1. P at the Σ13 (431)[-111] symmetric tilt grain boundary in bcc Mo, substituting for Mo 2.3 Å from the boundary plane, one solute atom per 1.01 nm²: r²SCAN (remark: this method missed its lab check) segregation energy from a substitutional site in bulk Mo (negative if bound) -0.73 eV